Compound, Space group, Case, Theory, Result
HfWTi2O8, C222, +1% biaxial strain in the (001) plane, revPBE, density of electronic states g(E) within roughly 0.4 eV on either side of the Fermi level 0.450 states/eV per atom; DOS spin polarization near EF 68.21 %; max. atomic spin moment ms 0.675 μ_B
In₃As₂Sb, "Imm2, #44", -, DFT-PBE, maximum distance from Sb to its first-shell neighbors 2.862 Å